(010)-oriented anticotunnite lithium oxide surface, 9.3 Å slab; HSE12s; ionization potential (IP) 4.8 eV
YbOBr (P4/nmm), sheet, 1 layer; vdW-DF2 (remark: 4f levels left out); ionization potential (IP) 7.7 eV
(101)-oriented F4O2Rb2Te surface (I4/m, No. 87), 20.4 Å slab; PBEsol; ionization potential (IP) 6.5 eV
InGa3Se4, sheet; HISS (remark: doubtful); ionization potential (IP) 6.7 eV
Sn2GeSi (P21/m), (010) surface, 4.3 Å film, hydrogen-capped; LDA; ionization potential (IP) 5.1 eV
(001)-oriented AlGa2InSe6 surface (C2/c, No. 15), 13.0 Å slab; HSE06; ionization potential (IP) 6.5 eV
(110)-oriented FH2K2Rb surface (I4/mmm, No. 139), 11.2 Å slab; HLE17; ionization potential (IP) 4.9 eV
CsPbBiCl6 (P312), (11-20) surface, 14.6 Å film; PBEsol+D3(BJ); ionization potential (IP) 6.8 eV